Computed values

## niobium iron antimonide half-Heusler, Nb-site vacancy (VNb)
r2SCAN with HSE06 band edges results
unpaired electrons (charge 0): 1
unpaired electrons (charge -1): 2
unpaired electrons (charge -2): 3
unpaired electrons (charge -3): 2

## CdZnTe2 in I-42d, Cd-site vacancy (VCd)
r2SCAN+rVV10 with HSE06 band edges results
unpaired electrons (charge -1): 1
unpaired electrons (charge -2): 0.00

## Na2Li(NH2)3 in P4_2/m, H-site vacancy (VH), on the crystallographic 8k site with (x, y, z) = (0.24, 0.31, 0.43)
r2SCAN with HSE06 band edges results
remark: further charges may be stable
unpaired electrons (charge 0): 1
unpaired electrons (charge -1): 0.00

## CdZn4S5 in P3m1, Cd-site vacancy (VCd), site 1a: 0 0 0.21
r2SCAN with HSE06 band edges results
remark: further charges may be stable
unpaired electrons (charge +2): 0.00
unpaired electrons (charge 0): 0.00
unpaired electrons (charge -1): 1
unpaired electrons (charge -2): 0.00